First-principles data

## Rb₄Ca₃F₁₀(001) [I4/mmm]
r2SCAN results
surface energy: 0.23 J/m²

## BiPdSe [P213], (110) surface
RPBE results
surface energy: 0.43 J/m²

## Sr16CrSi7O32 [P1], (010) surface
r2SCAN results
surface energy: 0.85 J/m²

## güggenite (Cu₂MgO₃), (031)-oriented surface
r²SCAN+rVV10 results
surface energy: 1.34 J/m²

## L12 YPd₃(100)
PBEsol results
surface energy: 1.80 J/m²

## Pb₄Sn₁₁WTe₁₆(100) [I4/mmm]
r²SCAN+rVV10 results
surface energy: 0.36 J/m²

## Hf₂Nb₂C₃(31-1) [C2/m]
r2SCAN results
surface energy: 2.09 J/m²

## YIrGe(201) [Pnma]
r²SCAN+rVV10 results
surface energy: 1.75 J/m²

## N2SeS2O2 [C2/c], (31-1) surface
r²SCAN+rVV10 results
surface energy: 0.18 J/m²

## Zn4SeS3 [P-43m], (210) surface
r2SCAN results
surface energy: 0.87 J/m²

## AuAl₃₁(111) [Pm-3m]
r2SCAN results
surface energy: 0.91 J/m²

## CuAlSnS₄(001) [P4₁22]
r2SCAN results
remark: may be polar
surface energy: 0.57 J/m²

## Co₆AlSi(112) [P4/mmm]
r2SCAN results
surface energy: 2.14 J/m²

## Zr₂CuAs(11-2) [P2₁/m]
r2SCAN results
surface energy: 1.55 J/m²

## ZnMnSi₂O₆(120) [P2₁/c]
r2SCAN results
surface energy: 1.03 J/m²

## NaV₃O₈(100) [P2₁/m]
r2SCAN results
surface energy: 0.40 J/m²